Calculated properties

Ba2LuPO6 in Fm-3m
functional: rSCAN
volume per atom: 12.7 Å³/atom

Nb6IrAl in Pm-3
functional: r2SCAN+SOC
volume per atom: 17.2 Å³/atom

HfTaNbRu3 in P4mm
functional: r²SCAN
volume per atom: 16.1 Å³/atom

Ba3Hf2TiP6 in C2/m
functional: r²SCAN
volume per atom: 24.0 Å³/atom